| crystal | space group | functional | hole mass (along b) [m_e] | hole mass (along a) [m_e] | hole mass (along c) [m_e] |
|---|---|---|---|---|---|
| Rb₂Na₂ZrTe₄ | C222, no. 21 | r²SCAN+rVV10 | 0.66 | 1.1 | 1.4 |